DFT results

With DFT-PBEsol, we obtain for Cd3MgS2Se2 in R3m a CBM effective mass of 0.11 m_0.

Calculations on orthorhombic NaKAuP in Ama2 with DFT-HSE06 yield a CBM effective mass of 0.33 m_0.

Calculations on monoclinic Al3GaGeAs2Se in Cm with DFT (LDA) (remark: doubtful) yield a CBM effective mass of 0.35 m_0.

With r2SCAN-L, we obtain for orthorhombic CsKAuSb in Ama2 (remark: doubtful) a CBM effective mass of 0.60 m_0.

Calculations on SiBiSe3 in P-31m with rVV10 yield a CBM effective mass of 0.13 m_0.

With mBEEF, we obtain for monoclinic Y2HfTiN2O4 in C2 a CBM effective mass of 0.87 m_0.

With rVV10, we obtain for monoclinic SrGe2Br5Cl in Cm a CBM effective mass of 0.66 m_0.

With r2SCAN+D3(BJ), we obtain for rhombohedral AgNa2LaI6 in R3 a CBM effective mass of 1.35 m_0.

With AM05, we obtain for MgGa2GeN4 in I-4 a CBM effective mass of 0.17 m_0.

With WC, we obtain for tetragonal Au2ZnCl4 in I-4 a CBM effective mass of 0.28 m_0.

With r2SCAN-L, we obtain for monoclinic Be2Si2PAs3 in C2 a CBM effective mass of 0.45 m_0.

With DFT-HSE06, we obtain for cubic MgHfIrAl in F-43m a CBM effective mass of 1.14 m_0.